| crystal | symmetry | case | observed | theory | remark | result |
|---|---|---|---|---|---|---|
| bixbyite In₂O₃ | Ia3̄ | complex formed by a Mg-for-In substitution and an In vacancy defect (Mg_In–Vac_In) | - | HSE06 | the host may rearrange around Mg_In–v_In(+1) | μ_spin(q = +1) 3 Bohr magnetons |
| 3R-CrCuO₂ (112̄0) surface | - | terminated by CrCuO2 over CrCuO2, from the bulk band edges | - | r²SCAN+U | - | IP 4.64 eV |
| chalcopyrite GaInP₂ | - | O-for-P substitution (O_P) | - | r²SCAN with HSE06 band edges | further charges may be stable | ZPL energy for hole capture by the -1 charge state 1.12 eV; E_rel (h⁺ capture at q = -1) 0.34 eV; average phonon energy for hole capture in charge state -1 22 meV; lower-bound estimate of the Huang–Rhys parameter S for hole trapping in charge state -1 15.1; classical barrier ΔEb for non-radiative hole capture in the -1 charge state 0.46 eV; Eem (radiative h⁺ capture, initial charge -1) 0.79 eV |
| Nb₅Si₃ (112) surface | I4/mcm | terminated by Nb over 2 Nb | - | r²SCAN | - | work function Φ 3.84 eV |
| Ni₂Ba₂ClF₇ (010) surface | P2₁/m | terminated by half a plane of F over Ba₂Ni₂ClF, from the bulk band edges | - | r²SCAN+U | - | conduction band minimum below the vacuum level 2.76 eV |
| Li2PdO2 | Immm | Zn on Li's site | - | r²SCAN with HSE06 band edges | further charges may be stable | ZPL energy for hole capture by the 0 charge state 2.18 eV; E_rel (h⁺ capture at q = 0) 0.84 eV; average phonon energy for hole capture in charge state 0 61 meV; lower-bound estimate of the Huang–Rhys parameter S for hole trapping in charge state 0 13.7; classical barrier ΔEb for non-radiative hole capture in the 0 charge state 0.54 eV; Eem (radiative h⁺ capture, initial charge 0) 1.34 eV |
| In₄Au₃La (100) surface | P4/mmm | terminated by half a plane of Au₂In₂ over LaAuIn₂ | - | r²SCAN | - | shift of the outer Au atoms toward the vacuum, relative to the slab midplane -0.64 angstrom; shift of the outer In atoms toward the vacuum, relative to the slab midplane -0.06 angstrom |
| ZnO (112̄0) surface | P6₃mc | terminated by ZnO over ZnO | - | r²SCAN | - | scalar surface stress ½ Tr f (positive if tensile) -0.5 N/m |
| SnSrSi₃O₉ | P6̄c2 | Sb-for-Sn substitution (Sb_Sn) | - | r²SCAN with HSE06 band edges | - | ZPL energy for hole capture by the -1 charge state 4.06 eV; E_rel (h⁺ capture at q = -1) 1.46 eV; average phonon energy for hole capture in charge state -1 71 meV; lower-bound estimate of the Huang–Rhys parameter S for hole trapping in charge state -1 20.7; classical barrier ΔEb for non-radiative hole capture in the -1 charge state 1.15 eV; Eem (radiative h⁺ capture, initial charge -1) 2.60 eV |
| MgO | Fm-3m | vacancy of Mg next to a vacancy of O | - | r²SCAN | - | lowest energy found at a separation of 3.64 Å relative to the nearest-neighbor pair (charge state 0) 1.25 eV; lowest energy found at a separation of 4.7 Å relative to the nearest-neighbor pair (charge state 0) 1.00 eV |
| zinc blende AlAs | - | migration of the C interstitial, q = -2 | - | r²SCAN | - | migration barrier for 3D diffusion 0.94 eV |
| Cu₂Te | C2/m | - | Cu2Te (phase not stated): formation enthalpy = -10 kcal/mol, or -0.145 eV/atom (298 K) | r²SCAN+rVV10 | - | E_form -0.05 eV per atom |
| Ir₄Si₅ (001) surface | P2₁/m | terminated by half a plane of Si over Si and 2 Ir and, on the other side, terminated by half a plane of Si over Si and Ir | - | r²SCAN | - | surface energy averaged over both terminations 2.08 J m⁻²; average isotropic surface stress (positive = tensile) 1.1 N/m |
| Ni₄Y₃B₄C₃ (103) surface | I4/mmm | terminated by half a plane of Y over Y and Ni | - | r²SCAN | - | scalar surface stress ½ Tr f (positive if tensile) 0.7 N/m |
| Zn₂CaSi₂ (101) surface | I4/mmm | terminated by half a plane of Ca over Zn | - | r²SCAN | - | surface formation energy 0.90 J m⁻² |
| TaRhSr₄O₈ (110) surface | Cmmm | terminated by half a plane of Rh over Sr, from the bulk band edges | - | HSE06 | - | conduction band minimum below the vacuum level 0.31 eV |
| CuYP₂ (100) surface | P4/nmm | terminated by CuYP2 over CuYP2 | - | r²SCAN | - | shift of the outer Y atoms toward the vacuum, relative to the slab midplane -0.15 angstrom; shift of the outer Cu atoms toward the vacuum, relative to the slab midplane -0.18 angstrom |
| RhSr₂O₃ (001) surface | Immm | terminated by O over Sr, from the bulk band edges | - | r²SCAN | - | conduction band minimum below the vacuum level 2.18 eV |
| Ru₂Bi₅O₁₂ | C2/m | neutral O vacancy defect (Vac_O), Wyckoff 8j, x = 0.15, y = 0.25, z = 0.08, oxygen-rich growth | - | r²SCAN | - | unrelaxed E_form 3.26 eV; change in total magnetic moment 0.0 Bohr magnetons |
| TbAgAs2 | Pnma | neutral Tb vacancy, Tb-rich | - | r²SCAN | - | unrelaxed E_form 5.81 eV; change in total magnetic moment excluding 4f moments 0.0 Bohr magnetons |
| MgNaAs (100) surface | P4/nmm | terminated by half a plane of MgNaAs over MgNaAs, from the bulk band edges | - | HSE06 | - | IP 4.47 eV |
| Pd5AlSi | P4/mmm | (100) surface, ending in Pd3Si over Pd2Al | - | r²SCAN | - | work function Φ 4.90 eV |
| columbite-type Nb₂MgO₆ | - | H interstitial (Hᵢ) | - | HSE06 | - | donor level (+1/0) above Ev 4.11 eV; donor level (+1/0) below Ec 1.20 eV |
| Au₂ZnF₈ | P2₁/c | F vacancy defect (Vac_F), 4e site (0.07, 0.1, 0.19) | - | HSE06 | further charges may be stable | donor level (+1/0) above Ev 1.42 eV; donor level (+1/0) below Ec 2.50 eV |